Simulation summary

* zinc-blende MnTe, type: rock salt: the RPA on a second structure type (on r2SCAN's orbitals) RPA total energy of the NaCl-type polymorph relative to this structure 5 meV/atom, abs(E_RPA − E_RPA(rock salt)) 5 meV/atom